DFT results

Task: estimate the r2SCAN result for Zr5Ir3Au7 (space group Cmcm).
Answer: K0 171 GPa

Q: What does r²SCAN+rVV10, quasi-harmonic to first order give for Li2BeMo2Si3N8 (space group P63/mmc)?
A: The average linear CTE at 300 K (r2SCAN) is 6.2 10⁻⁶/K, the mean linear CTE (300–1000 K, r2SCAN) is 8.2 10⁻⁶/K, the r2SCAN-calculated mean Grüneisen constant at 300 K is 1.29 and the thermal pressure coefficient αK_T at 300 K calculated with r²SCAN is 3.49 MPa/K.

Q: What does r²SCAN+U give for Co6O7(OH)5 (space group P1) (remark: the magnetic order is undecided)?
A: The highest magnetic moment on any atom is 0.35 Bohr magnetons, the magnetisation μ0M is 0.07 T and the ferromagnetic stabilization energy relative to the lowest competing magnetic order is 0.0 meV per magnetic atom.

Task: estimate the r²SCAN+rVV10 result for NiPdTe (space group P2_1/m).
Answer: net spin moment 0.00 μB/atom